Calculated properties

## freestanding (001)-oriented monoclinic Hf0.5Zr0.5O2 (P21/c) thin film with a thickness of 6 cation layers, Hf and Zr in alternate planes, 2×1 cell, bare, doped with 2 N for O and 1 O vacancy per 53 Å² cell, dopants in the second cation layer at the face with the lower vacuum level before doping
r2SCAN+rVV10 results
remark: not checked against measurements
average number of cations bonded to N: 4
mean N bond distance: 2.160 Å
average net Bader charge per N atom: -1.69 e
d_min(N–V_O): 4.01 Å
d_min(N–N): 5.54 Å
shortest distance from O vacancy to N: 2.24 Å